Calculated properties

Q: What does r²SCAN give for monoclinic Au4ZrLu (100) (C2/m) (8.9 Å thin film)?
A: The WF is 4.9 eV.

Q: What does AM05 give for cubic GaF3 (Pm-3m)?
A: The calculated band gap E_g is 4.3 eV.
In the lab, GaF3 (rhombohedral, R-3c) shows a band gap of 9.6 eV.

Task: estimate the GGA-PBE result for a two-dimensional (2D) nanosheet of ordered NbSe1.25S0.75.
Answer: DOS within ~0.4 eV of E_F 0.652 states/eV per atom

Task: estimate the GGA-PBE result for orthorhombic ordered Sn0.5Si0.5O2 (Cmmm).
Answer: calculated band gap E_g 1.8 eV

Task: estimate the SevenNet-l3i5 (machine-learned potential) result for monoclinic SnGe2O6 (C2/c).
Answer: volume 14 Å^3/atom

Task: estimate the r²SCAN result for monoclinic Ga6P3SbAs2 (C2).
Answer: polycrystalline longitudinal sound velocity 5.394 km s⁻¹, v_t (polycrystal) 3.192 km s⁻¹ and Debye temperature from elastic constants 373.6 K

Q: What does LDA give for trigonal ordered Ta0.5Nb1.5Mo (P-3m1)?
A: The DOS within ~0.2 eV of E_F is 0.829 states/eV per atom.

Task: estimate the GGA-PBE result for antimony on the phosphorus site (SbP) in orthorhombic HgSrPBr (Pmm2) (1 of 8 replaced).
Answer: cell length a 4.584 Å, cell parameter along the b axis 6.148 Å, unit-cell parameter c 4.587 Å, average of the 2 shortest interatomic distances from the doping site 2.724 Å and volume change per atom 1.219 %